DFT-LDA predicts that Hf2SnS4TeSe in Cm has an average DOS within approximately ±0.4 eV of the Fermi level of 0.199 states/eV per atom.
TPSS gives BeCdZn2S4 (beryllium cadmium zinc sulfide) in R3m a conduction-band effective mass of 0.21 m₀.
SCAN+rVV10 gives intermetallic ScZn2 in P-62m (remark: doubtful: the cell isn't fully relaxed) a volume per atom of 16.6 Å³ per atom.
mTASK gives SbP3 in P1 a calculated E_g of 0.00 eV.
HSE predicts that Ta2ZrC3 (tantalum zirconium carbide) in P4/nmm has a calculated E_g of 0.00 eV.
rev-vdW-DF2 gives GeSc2STe3 in R3m a volume per atom of 26.7 Å³ per atom.
r²SCAN gives Fr2Li2Hg2Te3Se in C2 a directional harmonic mean hole mass ⟨1/m_h*⟩⁻¹ of 0.429 m₀, a highest phonon frequency at q = 0 for the cell used in the calculation of 277.4 cm⁻¹ and an energy of mixing ΔE_mix (reference states: FrLiHgSe2 and FrLiHgTe2, both in space group I-4m2) of 6.071 meV/atom.
optB86b-vdW gives LaCoNiAs2 in I-4m2 (-1% uniaxial strain along [001]) an average DOS within approximately ±0.2 eV of the Fermi level of 0.904 states/eV per atom, a degree of spin polarisation around E_F of -39.29 %, a largest on-site spin moment of 0.452 Bohr magnetons, an energy difference ΔE with respect to the unstrained lattice of 0.230 meV/atom and a uniaxial stress (tension positive) of -0.626 GPa.